[HSE06 on r2SCAN geometries] amorphous InGaZnO4 (cooled at 3 K/ps), O atom (bonded to 1 In, 2 Ga and 1 Zn; 3.07 Å from the defect) at an O vacancy holding one H (charge +1; as H on metal; the missing O was bonded to 3 In and 1 Zn; nearest metals In at 2.1 Å, In at 2.1 Å, In at 2.5 Å, Zn at 2.7 Å and Ga at 3.1 Å) (remark: such values missed their lab check; a learned potential made the glass): ¹⁷O quadrupolar coupling constant C_Q = -2.53 MHz